[r2SCAN] Zr2NiCu (P21/m), (10-1) surface, no spin: surface energy σ = 1.59 J/m^2
[r2SCAN] Hf2VFeAl2 (Cmcm), (010) surface: surface energy σ = 2.08 J/m^2
[r2SCAN] Ni4Si (I4/m), (110) surface, no spin: surface energy σ = 2.44 J/m^2
[r²SCAN+rVV10] GaAlSb₂ (P4̄m2), (211) surface plane: surface energy σ = 0.81 J/m^2
[r²SCAN+U] Ni3(AsO4)2 (Cmce), (111) surface: surface energy σ = 1.24 J/m^2
[r2SCAN] Y₂MgNi₂ (Cmmm), (010) surface plane, treated as non-magnetic: surface energy σ = 0.91 J/m^2
[r²SCAN+rVV10] AlSb₁₅Br₄₈ (Cm), (201̄) surface plane: surface energy σ = 0.15 J/m^2
[r2SCAN] Er3GaS6 (Cmc21), (021) surface: surface energy σ = 0.63 J/m^2